DFT-r2SCAN run on BaMgF4 (barium magnesium fluoride) in Cmc21, #36 finished: Mg NQCC (absolute value) = 5.78 MHz, frequency of the uppermost Mg NQR line = 1.67 MHz
DFT-r2SCAN run on intermetallic HoPdGa2 in Cmcm, #63 finished: Ga NQCC (absolute value) = 15.7 MHz, frequency of the uppermost Ga NQR line = 7.94 MHz
DFT-r2SCAN run on BaZn(CO3)2 in R-3, #148 finished: O NQCC (absolute value) = 7.91 MHz, frequency of the uppermost O NQR line = 2.11 MHz
r2SCAN+rVV10 run on Sr2GaBiAs (strontium gallium bismuth arsenide) in P21/m, #11 finished: Bi NQCC (absolute value) = 390 MHz, frequency of the uppermost Bi NQR line = 61.5 MHz, EFG tensor eigenvalue Vzz for As = 14.2 ×10²¹ V/m², quadrupole asymmetry parameter for arsenic = 0.55, As NQCC (absolute value) = 107 MHz, frequency of the uppermost As NQR line = 56.2 MHz